Calculated properties

[rev-vdW-DF2] parallel WS₂ bilayer whose stacking order changes from AbA BcB to AbA CaC as one layer slides over the other, under +2% biaxial strain, stacking listed bottom to top, anions in uppercase (remark: not checked against measurements): peak shear stress between the layers = 497 MPa